Calculated properties

crystal & symmetry & system & functional & result \\
\hline
Ti₃Sn & I4/mmm, tetragonal & 119Sn Mössbauer spectrum & r²SCAN & isomer shift against CaSnO3 or SnO2 (Sn) 1.51 mm/s; quadrupole splitting (Sn) -0.18 mm/s; field gradient Vzz (Sn) 2.13 ×10²¹ V/m²; field gradient's asymmetry (Sn) 0.20 \\
CaScAuSn & F4̄3m, cubic & 119Sn Mössbauer spectrum & r²SCAN & isomer shift against CaSnO3 or SnO2 (Sn) 2.01 mm/s; quadrupole splitting (Sn) 0.00 mm/s \\
Rb2PuSnSe4 & P2/m & 119Sn Mössbauer spectrum & r²SCAN+rVV10 & isomer shift against CaSnO3 or SnO2 (Sn) 3.46 mm/s; quadrupole splitting (Sn) -0.12 mm/s; field gradient Vzz (Sn) 1.46 ×10²¹ V/m²; field gradient's asymmetry (Sn) 0.05 \\
Au₂SnTe₃ & Imm2, orthorhombic & 119Sn Mössbauer spectrum & r²SCAN+rVV10 & isomer shift against CaSnO3 or SnO2 (Sn) 2.31 mm/s; quadrupole splitting (Sn) 0.67 mm/s; field gradient Vzz (Sn) -7.34 ×10²¹ V/m²; field gradient's asymmetry (Sn) 0.79 \\
Y₂In₉Sn & P4/mmm, tetragonal & 119Sn Mössbauer spectrum & r²SCAN & isomer shift against CaSnO3 or SnO2 (Sn) 2.95 mm/s; quadrupole splitting (Sn) -0.69 mm/s; field gradient Vzz (Sn) 8.33 ×10²¹ V/m²; field gradient's asymmetry (Sn) 0.00 \\
ZnSn(BO₃)₂ & R3̄, rhombohedral & 119Sn Mössbauer spectrum & r²SCAN & isomer shift against CaSnO3 or SnO2 (Sn) 0.03 mm/s; quadrupole splitting (Sn) 0.21 mm/s; field gradient Vzz (Sn) -2.54 ×10²¹ V/m²; field gradient's asymmetry (Sn) 0.00 \\
ordered SrSn₀.₂₅Si₀.₇₅ & Pmm2, orthorhombic & 119Sn Mössbauer spectrum & r²SCAN & isomer shift against CaSnO3 or SnO2 (Sn) 1.87 mm/s; quadrupole splitting (Sn) 1.58 mm/s; field gradient Vzz (Sn) -18.1 ×10²¹ V/m²; field gradient's asymmetry (Sn) 0.57 \\
TlSn₂VBr₈ & P1̄, triclinic & 119Sn Mössbauer spectrum & r²SCAN+rVV10 & isomer shift against CaSnO3 or SnO2 (Sn) 3.88 mm/s; quadrupole splitting (Sn) 0.57 mm/s; field gradient Vzz (Sn) -6.79 ×10²¹ V/m²; field gradient's asymmetry (Sn) 0.24 \\
Pd₆SnTe & P4/mmm, tetragonal & 119Sn Mössbauer spectrum & r²SCAN & isomer shift against CaSnO3 or SnO2 (Sn) 1.64 mm/s; quadrupole splitting (Sn) 0.20 mm/s; field gradient Vzz (Sn) -2.43 ×10²¹ V/m²; field gradient's asymmetry (Sn) 0.00 \\
Mg₂Pd₃Sn₃ & P6₃/mcm, hexagonal & 119Sn Mössbauer spectrum & r²SCAN & isomer shift against CaSnO3 or SnO2 (Sn) 2.15 mm/s; quadrupole splitting (Sn) -1.55 mm/s; field gradient Vzz (Sn) 17.8 ×10²¹ V/m²; field gradient's asymmetry (Sn) 0.57 \\
CaSnI₄ & C2/m, monoclinic & 119Sn Mössbauer spectrum & r²SCAN+rVV10 & isomer shift against CaSnO3 or SnO2 (Sn) 4.06 mm/s; quadrupole splitting (Sn) -0.05 mm/s; field gradient Vzz (Sn) 0.58 ×10²¹ V/m²; field gradient's asymmetry (Sn) 0.49 \\
Ba2SnTe2S2 & P21/m & 119Sn Mössbauer spectrum & r²SCAN+rVV10 & isomer shift against CaSnO3 or SnO2 (Sn) 1.52 mm/s; quadrupole splitting (Sn) -0.24 mm/s; field gradient Vzz (Sn) 2.65 ×10²¹ V/m²; field gradient's asymmetry (Sn) 0.75 \\
MgSnGe₂O₆ & C2/c, monoclinic & 119Sn Mössbauer spectrum & r²SCAN & isomer shift against CaSnO3 or SnO2 (Sn) 3.04 mm/s; quadrupole splitting (Sn) 2.11 mm/s; field gradient Vzz (Sn) -25.3 ×10²¹ V/m²; field gradient's asymmetry (Sn) 0.19 \\
MgGaSnS₄ & Imma, orthorhombic & 119Sn Mössbauer spectrum & r²SCAN & isomer shift against CaSnO3 or SnO2 (Sn) 2.56 mm/s; quadrupole splitting (Sn) 0.15 mm/s; field gradient Vzz (Sn) -1.75 ×10²¹ V/m²; field gradient's asymmetry (Sn) 0.36 \\
La2Au2Sn & P4/mbm & 119Sn Mössbauer spectrum & r²SCAN & isomer shift against CaSnO3 or SnO2 (Sn) 2.10 mm/s; quadrupole splitting (Sn) -0.01 mm/s; field gradient Vzz (Sn) 0.105 ×10²¹ V/m²; field gradient's asymmetry (Sn) 0.00 \\
Sc₅Sn₂Sb & I4/mcm, tetragonal & 119Sn Mössbauer spectrum & r²SCAN & isomer shift against CaSnO3 or SnO2 (Sn) 1.81 mm/s; quadrupole splitting (Sn) -0.92 mm/s; field gradient Vzz (Sn) 10.5 ×10²¹ V/m²; field gradient's asymmetry (Sn) 0.60 \\
Ti₂CuSn & P4/mmm, tetragonal & 119Sn Mössbauer spectrum & r²SCAN & isomer shift against CaSnO3 or SnO2 (Sn) 1.56 mm/s; quadrupole splitting (Sn) 1.00 mm/s; field gradient Vzz (Sn) -12.0 ×10²¹ V/m²; field gradient's asymmetry (Sn) 0.00 \\
Sc₄Zn₃Sn & R3̄m, rhombohedral & 119Sn Mössbauer spectrum & r²SCAN & isomer shift against CaSnO3 or SnO2 (Sn) 1.79 mm/s; quadrupole splitting (Sn) -0.10 mm/s; field gradient Vzz (Sn) 1.16 ×10²¹ V/m²; field gradient's asymmetry (Sn) 0.00 \\
LaPt3Sn & P4mm & 119Sn Mössbauer spectrum & r²SCAN & isomer shift against CaSnO3 or SnO2 (Sn) 1.62 mm/s; quadrupole splitting (Sn) 1.03 mm/s; field gradient Vzz (Sn) -12.5 ×10²¹ V/m²; field gradient's asymmetry (Sn) 0.00 \\
La₅AgSn₃ & P6₃/mcm, hexagonal & 119Sn Mössbauer spectrum & r²SCAN & isomer shift against CaSnO3 or SnO2 (Sn) 1.89 mm/s; quadrupole splitting (Sn) -0.48 mm/s; field gradient Vzz (Sn) 5.48 ×10²¹ V/m²; field gradient's asymmetry (Sn) 0.57 \\
Co₄SnSb₁₂ & Im3̄, cubic & 119Sn Mössbauer spectrum & r²SCAN & isomer shift against CaSnO3 or SnO2 (Sn) 3.20 mm/s; quadrupole splitting (Sn) 0.00 mm/s \\
AgIn₆Sn & P1̄, triclinic & 119Sn Mössbauer spectrum & r²SCAN & isomer shift against CaSnO3 or SnO2 (Sn) 2.40 mm/s; quadrupole splitting (Sn) -1.01 mm/s; field gradient Vzz (Sn) 12.1 ×10²¹ V/m²; field gradient's asymmetry (Sn) 0.28 \\
SnTeSe₃ & P6₃mc, hexagonal & 119Sn Mössbauer spectrum & r²SCAN+rVV10 & isomer shift against CaSnO3 or SnO2 (Sn) 3.12 mm/s; quadrupole splitting (Sn) 0.54 mm/s; field gradient Vzz (Sn) -6.50 ×10²¹ V/m²; field gradient's asymmetry (Sn) 0.00 \\
Ba₂MgSn & Fm3̄m, cubic & 119Sn Mössbauer spectrum & r²SCAN & isomer shift against CaSnO3 or SnO2 (Sn) 2.10 mm/s; quadrupole splitting (Sn) 0.00 mm/s \\
Na₂Sn(C₂O₄)₂ & C2/c, monoclinic & 119Sn Mössbauer spectrum & r²SCAN & isomer shift against CaSnO3 or SnO2 (Sn) 3.61 mm/s; quadrupole splitting (Sn) 1.85 mm/s; field gradient Vzz (Sn) -21.4 ×10²¹ V/m²; field gradient's asymmetry (Sn) 0.51 \\
Pt₃In₂Sn₂ & C2/m, monoclinic & 119Sn Mössbauer spectrum & r²SCAN & isomer shift against CaSnO3 or SnO2 (Sn) 1.90 mm/s; quadrupole splitting (Sn) 0.89 mm/s; field gradient Vzz (Sn) 9.39 ×10²¹ V/m²; field gradient's asymmetry (Sn) 0.97 \\
Ba₃SnCl₈ & I4/mmm, tetragonal & 119Sn Mössbauer spectrum & r²SCAN+rVV10 & isomer shift against CaSnO3 or SnO2 (Sn) 4.38 mm/s; quadrupole splitting (Sn) 0.00 mm/s; field gradient Vzz (Sn) 0.021 ×10²¹ V/m²; field gradient's asymmetry (Sn) 0.00 \\
Ca₂AlSn & P2₁/m, monoclinic & 119Sn Mössbauer spectrum & r²SCAN & isomer shift against CaSnO3 or SnO2 (Sn) 1.85 mm/s; quadrupole splitting (Sn) 0.18 mm/s; field gradient Vzz (Sn) -2.15 ×10²¹ V/m²; field gradient's asymmetry (Sn) 0.14 \\
Ba₂MgSnTe₅ & Cmc2₁, orthorhombic & 119Sn Mössbauer spectrum & r²SCAN+rVV10 & isomer shift against CaSnO3 or SnO2 (Sn) 1.97 mm/s; quadrupole splitting (Sn) -0.37 mm/s; field gradient Vzz (Sn) 4.15 ×10²¹ V/m²; field gradient's asymmetry (Sn) 0.62 \\
La₃Ga₅SnO₁₄ & P321, trigonal & 119Sn Mössbauer spectrum & r²SCAN & isomer shift against CaSnO3 or SnO2 (Sn) 0.11 mm/s; quadrupole splitting (Sn) 0.38 mm/s; field gradient Vzz (Sn) -4.55 ×10²¹ V/m²; field gradient's asymmetry (Sn) 0.00 \\
antiperovskite Fe₃SnC & Pm3̄m, cubic & 119Sn Mössbauer spectrum & r²SCAN & isomer shift against CaSnO3 or SnO2 (Sn) 1.46 mm/s; quadrupole splitting (Sn) -0.28 mm/s; field gradient Vzz (Sn) 3.40 ×10²¹ V/m²; field gradient's asymmetry (Sn) 0.00 \\
Sr5Sn2P6 & Pbam & 119Sn Mössbauer spectrum & r²SCAN+rVV10 & isomer shift against CaSnO3 or SnO2 (Sn) 1.58 mm/s; quadrupole splitting (Sn) 0.62 mm/s; field gradient Vzz (Sn) -7.36 ×10²¹ V/m²; field gradient's asymmetry (Sn) 0.23 \\